At the RPBE//rev-vdW-DF2 level, the dissociation of adsorbed HCOOH into adsorbed COOH and H on F-precovered Rh(111) (9.9 F atoms per nm²) (slab area 1.01 × 10⁻¹⁴ cm² per cell) (remark: the barrier may be too high, as the path starts above the reactants' lowest state; any barrier to entering the layer is left out) shows an energy of the transition state relative to the gas-phase reactant of 0.72 eV.
According to DFT-HSE06, a defect pair of a Si-for-B substitution and a Si-for-B substitution in c-BN (ground-state structure at each charge state q) (remark: not checked against measurements) has a relaxation volume (charge +1, Fermi level at the valence band top) of 13.8 Å³, a relaxation volume (charge +1, Fermi level at the conduction band bottom) of 14.3 Å³, a slope of the formation energy with tensile biaxial strain in the (001) plane (charge +1, Fermi level at the valence band top, minimum over orientations) of -561 meV/%, a slope of the formation energy with tensile biaxial strain in the (001) plane (charge +1, Fermi level at the valence band top, maximum over orientations) of -505 meV/%, a slope of the formation energy with tensile strain under uniaxial stress along [110] (charge +1, Fermi level at the valence band top, minimum over orientations) of -308 meV/% and a slope of the formation energy with tensile strain under uniaxial stress along [110] (charge +1, Fermi level at the valence band top, maximum over orientations) of -202 meV/%.
At the rev-vdW-DF2 level, the bond-breaking step that turns adsorbed SiClF3 into adsorbed SiF3 plus chlorine adatom on Si/Ti-terminated Ti5Si3(0001) (remark: not checked against measurements; the program warned about an electronic state) shows a reaction energy (each species adsorbed separately) of -1.83 eV.
At the DFT-HSE06 level, a Mo-for-Ti substitution in rutile TiO2 (charge 0, spin 1, about C2h symmetry, nucleus: Mo with 6 O at 1.97 to 2.05 Å, part of the defect and with the most spin) shows a net spin on the atom (in its Voronoi cell) of 1.507 electrons, a net s spin on the atom (in its PAW sphere) of 0.007 electrons, a net p spin on the atom (in its PAW sphere) of -0.001 electrons, a net d spin on the atom (in its PAW sphere) of 1.396 electrons and a net f spin on the atom (in its PAW sphere) of 0.002 electrons.